Simulation summary

Task: estimate the ωB97M-V//r2SCAN+rVV10 result for a neutral Sn atom on Si's site in Br-terminated Si(001)-(2×1) (2.36 nm² slab cell) (remark: r2SCAN+rVV10 missed its lab check).
Answer: surface-layer segregation energy, referenced to the ninth layer, negative if favourable -0.17 eV, second-layer (first subsurface layer) segregation energy, referenced to the ninth layer, negative if favourable -0.09 eV, energy of the atom in the third layer between the dimer rows relative to the ninth layer -0.22 eV, energy of the atom in the third layer under a dimer row relative to the ninth layer 0.08 eV, E_seg(9→4), inter-row site, negative = favourable -0.19 eV and segregation energy from the ninth to the fourth atomic layer (under a dimer row), negative if favourable 0.15 eV